Computed values

1. (110)-oriented rock-salt MgO/BeO superlattice, alternating layers 2 and 2 cation planes thick, mechanically free: DFT (PBEsol) (remark: not checked against measurements; the rock-salt cell is probably only metastable) formation energy from 0.5 MgO (rock salt) + 0.5 BeO (wurtzite) 428.5 meV per formula unit
2. Be-substituted rocksalt MgO (8 Be_Mg per 16-f.u. cell), lowest-energy configuration found, zero stress: DFT (PBEsol) (remark: not checked against measurements; the rock-salt cell is probably only metastable; the rock-salt cell is far from its ideal form) formation energy from 0.5 MgO (rock salt) + 0.5 BeO (wurtzite) 397.7 meV per formula unit